compound  symmetry  case  method  remark  reduction of the lattice thermal conductivity at 300 K [%]  added thermal resistivity at 300 K [m K/kW]
zinc-blende InAs  F-43m  interstitial H, charge +1, no free-carrier scattering, 1e20 defects/cm³  HSE06 (partly with r2SCAN force constants) + T-matrix and Boltzmann transport  the same calculation in r2SCAN missed its lab check on dopants that give free carriers; the defect's scattering is probably a little low; rough, as an atom is too loosely held to be harmonic  50  37